* bare non-crystalline Al2O3, surface Al atom (bonded to 3 O, and to Cl of the adsorbate; 0.2 Å below the adsorbate-free surface's top heavy atom) beside reacted HfCl4 (split into Cl3Hf (on Al and O) and Cl (on Al)), 0.90 nm⁻² coverage: r2SCAN+rVV10 (remark: one small patch, and a learned potential made the glass; other products may be lower) smallest bonded Al–O distance 1.67 Å, max. Al-O bond distance 1.78 Å, interatomic distance of the Al-Cl bond (substrate to adsorbate) 2.30 Å